{"formula": "PbCdSn2Se4", "sg": "P2/m", "case": "neutral Sn-on-Cd antisite, 32-atom cell, from the pure elements", "xc": "HSE", "remark": "doubtful: it includes the strain energy of another functional's geometry", "formation energy [eV]": 0.30}